Computed values

Compound  Space group  System  Functional  Result
VNiSb  F-43m  at 2.5 GPa  HSE  minimum optical phonon frequency ω$_{min}$ at the Γ point (imaginary modes negative) -371.8 cm⁻¹
Sr2Zn3Ge  R-3m  -  vdW-DF-cx  N(E) within ~0.2 eV of E$_F$ 0.523 states/eV per atom